{"compound": "monoclinic HfO₂", "space_group": "P2₁/c", "system": "substitutional Mn on the Hf site, charge 0, spin 3/2, about C1 symmetry, nucleus: O with 1 Mn at 2.05 Å and 3 Hf at 2.16 to 2.27 Å, 2.05 Å from the atom with the most spin", "method": "hybrid DFT (HSE06)", "Fermi contact hyperfine coupling a_iso of ¹⁷O [MHz]": -0.14, "axial component of the ¹⁷O hyperfine tensor, (A∥ − A_iso)/2 [MHz]": 2.04, "electric quadrupole interaction constant eQV_zz/h of O-17 [MHz]": -2.76, "EFG asymmetry parameter η": 0.21, "site spin magnetisation (Voronoi-cell integration) [electrons]": -0.018, "net p-electron spin within the atom's projector augmented-wave sphere [electrons]": -0.025}
{"compound": "alpha-quartz SiO₂", "space_group": "P3₂21", "system": "silicon–oxygen divacancy, charge +1, spin 1/2, about C1 symmetry, nucleus: O with 2 Si at 1.58 to 1.62 Å, 2.39 Å from the atom with the most spin", "method": "DD-PBE0 on HSE06 geometries", "remark": "this charge is never the stable one", "Fermi contact hyperfine coupling a_iso of ¹⁷O [MHz]": -6.79, "axial component of the ¹⁷O hyperfine tensor, (A∥ − A_iso)/2 [MHz]": -6.05, "electric quadrupole interaction constant eQV_zz/h of O-17 [MHz]": -5.11, "site spin magnetisation (Voronoi-cell integration) [electrons]": 0.029}